Simulation summary

Task: estimate the HSE06 hybrid DFT result for Ta(NH3)3F5 (P21/c).
Answer: electronic permittivity 2.40, refractive index 1.55, birefringence 0.032, reflectance below the gap 0.047 and electronic polarisability 11.1 Å³ per formula unit

Task: estimate the r²SCAN+U and HSE06 result for orthorhombic CrO3Tm.
Answer: electronic permittivity 4.57, ionic permittivity 10.9, refractive index 2.14, birefringence 0.040, reflectance below the gap 0.131 and electronic polarisability 6.89 Å³ per formula unit

Q: What does HSE06 hybrid DFT give for F6NbV (P-1, triclinic)?
A: The electronic permittivity is 2.87, the refractive index is 1.69, the birefringence is 0.062, the reflectance below the gap is 0.066 and the electronic polarisability is 10.6 Å³ per formula unit.

Q: What does HSE06 hybrid DFT give for N2OSr3Zn (P4/mmm, tetragonal)?
A: The electronic permittivity is 4.63, the refractive index is 2.15, the birefringence is 0.225, the reflectance below the gap is 0.134 and the electronic polarisability is 16.8 Å³ per formula unit.

Q: What does PBEsol+U give for Y4MgCr3O12 (P-1)?
A: The electronic permittivity is 6.28, the ionic permittivity is 14.8, the refractive index is 2.51, the birefringence is 0.283, the reflectance below the gap is 0.185 and the electronic polarisability is 33.0 Å³ per formula unit.

Q: What does r²SCAN+U and HSE06 give for Ruddlesden-Popper BaFe2La2O7?
A: The electronic permittivity is 4.96, the ionic permittivity is 29.0, the refractive index is 2.23, the birefringence is 0.031, the reflectance below the gap is 0.144 and the electronic polarisability is 21.9 Å³ per formula unit.

Q: What does HSE06 hybrid DFT give for Ga2Mg2S2Se3 (P-3m1, trigonal)?
A: The electronic permittivity is 5.72, the refractive index is 2.39, the birefringence is 0.094, the reflectance below the gap is 0.168 and the electronic polarisability is 28.9 Å³ per formula unit.

Task: estimate the HSE06 hybrid DFT result for GePdSe3 (C2/m, monoclinic).
Answer: electronic permittivity 8.21, refractive index 2.87, birefringence 0.747, reflectance below the gap 0.233 and electronic polarisability 20.6 Å³ per formula unit